Compound	Space group	Method	Volume dependence of the magnetic moment, ∂ln m/∂ln V	Inverse volume compressibility [GPa]
Sc2CoSi2	C2/m	r2SCAN	2.72	121